[r2SCAN-D4/SMD//B3LYP-D4] the aqueous cleavage of the Ga-P bond of Ga(OH)2(H2O)-PH2 (a cluster model of GaP) by acid hydrolysis with H3O⁺, 1 further explicit water, etchant at 1 mol/L, hydrolysis (remark: this method missed its lab check; the change with temperature is unreliable; the metal has fewer neighbors than in many solids, so may react far more easily than its film; the metal may hold too few waters; with so few waters the separated reactants lie too high, so the etchant seems too reactive; ωB97M-V's barriers on metals are below measured ones): log10 of the Eyring rate per bond in s⁻¹ (80 °C, 1 mol/L of etchant) = 5.3, log10 of the Eyring rate per bond in s⁻¹ (160 °C, 1 mol/L of etchant) = 6.9
[ωB97M-V/C-PCM//B3LYP-D4] HCl attack on a Ge(OH)3-OGe(OH)3 cluster representing GeO2 with Ge–O bond rupture in aqueous medium, with 3 extra water molecules treated explicitly, 1 mol L⁻¹ preassembled etchant, via an associative pathway (remark: this method missed its lab check; the change with temperature is unreliable): log10 of the Eyring rate per bond in s⁻¹ (80 °C, 1 mol/L of preassociated etchant) = 8.2